AsScSeTe2 in R-3m | optB88-vdW | harmonic mean of the directional hole effective masses: 0.195 m₀
Ti5Mo in P-3m1 | HSE06 hybrid DFT | cell volume per atom: 16.5 Å³/atom